| Crystal | Case | Method | Remark | Result |
|---|---|---|---|---|
| reaction CHCHCHCHCH* → CHCHCH* + C2H2* on Si-terminated MnP-type RhSi(011) (axes b < a < c) | - | rev-vdW-DF2 | not checked against measurements | energy of reaction with all species adsorbed separately -0.05 eV |
| pristine Ru(0001) | reaction [C4H9S]* + AlMe2(OiPr) → Me* + [C4H9S]AlMe(OiPr)* (AlMe2(OiPr) = isopropoxodimethylaluminium) at a full inhibitor layer of butanethiol (bound by BuSH → C4H9S* + ½ H2; 5.7 per nm²), less one molecule per cell,, 1.57 nm² surface unit cell | r²SCAN+rVV10 | not checked against measurements; the separated products may be too high | ΔE_rxn (separated reactants → separated products) 1.20 eV |
| surface reaction Al(N(CH3)2)2F(ads) → Al(N(CH3)2)2(ads) + F(ads) on aluminum-terminated γ-TiAl(110) | - | r²SCAN+rVV10//rev-vdW-DF2 | this method puts whole depositions too far uphill; the slab's lower magnetic state isn't used | energy of reaction with all species adsorbed separately 0.60 eV |
| the reaction HCO* → CO* + H* on Rh(111) | - | optB88-vdW//rev-vdW-DF2 | not checked against measurements | energy of reaction with all species adsorbed separately -1.01 eV |